DFT results

crystal, space group, system, method, second-order elastic constant C33 [GPa], second-order elastic constant C44 [GPa], VRH Poisson's ratio, longitudinal wave velocity of the polycrystalline aggregate [km s⁻¹], isotropic aggregate VS [km s⁻¹], Debye characteristic temperature from elastic data [K]
Ag2CTa2, "R-3m, #166", -, PBEsol, 249.2, 56.89, 0.362, 4.281, 1.989, 269.9
CuPdSn4, "P4/mmm, #123", on the lattice of PdAgSn4, HSE06, 80.66, 14.79, 0.391, 3.063, 1.296, 151.1